- (Mg, Si)-codoped w-AlN with Mg on 8.33% and Si on 8.33% of cation sites, (0001) film, +3% biaxial strain, one Al40Mg4Si4N48 SQS: r2SCAN (remark: the same calculation in r2SCAN+rVV10 missed its lab check) electronic dielectric constant in the basal plane 4.30, ε_∞,∥ 4.44
- wurtzite ZnO with Mg on 33.3% of the cation sites, (0001) film at -2% biaxial strain, one quasi-random Zn32Mg16O48 cell: r2SCAN (remark: the same calculation in r2SCAN+rVV10 missed its lab check) electronic dielectric constant in the basal plane 3.61, ε_∞,∥ 3.72